formula & symmetry & system & theory & remark & result \\
\hline
orthorhombic Mg$_{2}$YAg & Cmcm & $\mathrm{B_{i}}^{0}$, 32 atoms per supercell & OFR2 & - & N(E) within ~0.4 eV of E$_{F}$ 0.608 states/eV per atom \\
Zr3FeSi3 & C2/m & - & BEEF-vdW & - & N(E) within ~0.4 eV of E$_{F}$ 0.542 states/eV per atom \\
tetragonal Hf$_{3}$Te$_{2}$ & I4/mmm & $\mathrm{S_{Te}}$, dopant: S, 5.56% & SOGGA11 & - & N(E) within ~0.4 eV of E$_{F}$ 0.546 states/eV per atom \\
hexagonal Ru$_{2}$B$_{3}$ & P6$_{3}$/mmc & $\mathrm{S_{B}}$ (6-fold site), on 1 of 24 sublattice sites & r²SCAN+SOC & - & N(E) within ~0.4 eV of E$_{F}$ 0.275 states/eV per atom \\
Ti3ZnC2 & P63/mmc & Hf substituting for Ti (3-fold site), 1 in 24 & r2SCAN & - & N(E) within ~0.4 eV of E$_{F}$ 0.434 states/eV per atom \\
monoclinic CaPt$_{3}$P & C2/m & - & PBEsol & - & N(E) within ~0.4 eV of E$_{F}$ 0.408 states/eV per atom \\
tetragonal La$_{4}$Ge$_{2}$As & I$\bar{4}$2d & $\mathrm{Si_{Ge}}$, on 1 of 8 sublattice sites & r2SCAN & - & N(E) within ~0.4 eV of E$_{F}$ 0.709 states/eV per atom \\
FeAgCuO4 & C2/c & Pb substituting for Ag, 1 in 4 & r2SCAN & - & N(E) within ~0.4 eV of E$_{F}$ 0.304 states/eV per atom; spin polarisation near the Fermi level -37.46 %; M$_{tot}$ per cell 10.95 Bohr magnetons; highest spin magnetic moment among all atomic sites 2.211 Bohr magnetons \\
Ca2Ni3AlSi4 & P-4m2 & - & HISS & - & N(E) within ~0.4 eV of E$_{F}$ 0.304 states/eV per atom \\
tetragonal V$_{2}$Ru & I4/mmm & - & mBEEF & - & N(E) within ~0.4 eV of E$_{F}$ 0.752 states/eV per atom \\
monoclinic Nb$_{2}$S & C2/m & - & r2SCAN & - & N(E) within ~0.4 eV of E$_{F}$ 0.542 states/eV per atom \\
InSbTe3 & Cm & - & r²SCAN+D3(BJ)-ATM & - & N(E) within ~0.4 eV of E$_{F}$ 0.145 states/eV per atom \\
triclinic AuAg$_{4}$Sn & P$\bar{1}$ & - & PBEsol & - & N(E) within ~0.4 eV of E$_{F}$ 0.291 states/eV per atom \\
A15 Nb$_{3}$Au & - & $\mathrm{Rh_{Au}}$, on 1 of 8 sublattice sites & BEEF-vdW & - & N(E) within ~0.4 eV of E$_{F}$ 1.149 states/eV per atom \\
monoclinic TaW$_{2}$Mo$_{3}$C$_{3}$ & Cm & - & PBEsol & - & N(E) within ~0.4 eV of E$_{F}$ 0.458 states/eV per atom \\
cubic Fe$_{13}$Ge$_{3}$ & Pm$\bar{3}$m & $\mathrm{Au_{Fe}}$ (site 2 of 4), on 1 of 26 sublattice sites & PBEsol & - & N(E) within ~0.4 eV of E$_{F}$ 0.953 states/eV per atom; spin polarisation near the Fermi level -8.14 %; highest spin magnetic moment among all atomic sites 2.535 Bohr magnetons \\
orthorhombic Mg$_{2}$La$_{3}$Cd & Amm2 & - & BLYP & - & N(E) within ~0.4 eV of E$_{F}$ 1.041 states/eV per atom \\
hcp Ag & - & $\mathrm{Mn_{Ag}}$, on 1 of 36 sublattice sites & r2SCAN & - & N(E) within ~0.4 eV of E$_{F}$ 0.269 states/eV per atom; spin polarisation near the Fermi level -3.55 %; highest spin magnetic moment among all atomic sites 4.308 Bohr magnetons \\
Mg2La3Ag & C2/m & Zr substituting for La (next to 4 Ag, 6 La and 4 Mg), 1 in 12 & rev-vdW-DF2 & - & N(E) within ~0.4 eV of E$_{F}$ 1.053 states/eV per atom \\
MnNi2Zn & Fm-3m & neutral Ni vacancy, 32-atom cell & r²SCAN+rVV10 & - & N(E) within ~0.4 eV of E$_{F}$ 0.360 states/eV per atom; spin polarisation near the Fermi level -4.51 %; M$_{tot}$ per cell 37.96 Bohr magnetons; highest spin magnetic moment among all atomic sites 3.792 Bohr magnetons \\
orthorhombic Ca$_{2}$Au$_{3}$Zn$_{4}$Al & C222 & $\mathrm{Cd_{Zn}}$ (site 1 of 3), on 1 of 12 sublattice sites & optPBE-vdW & - & N(E) within ~0.4 eV of E$_{F}$ 0.440 states/eV per atom \\
cubic HfIr$_{2}$Zn & Fm$\bar{3}$m & $\mathrm{Va_{Hf}}^{0}$, 32 atoms per supercell & r2SCAN & doubtful & N(E) within ~0.4 eV of E$_{F}$ 0.295 states/eV per atom \\
L12 PdCu$_{3}$ & Pm$\bar{3}$m & $\mathrm{Ta_{Pd}}$, on 1 of 8 sublattice sites & SCAN+rVV10 & - & N(E) within ~0.4 eV of E$_{F}$ 0.398 states/eV per atom \\
Pt4SSe2Te5 & P3m1 & - & HSE06 & - & N(E) within ~0.4 eV of E$_{F}$ 0.270 states/eV per atom \\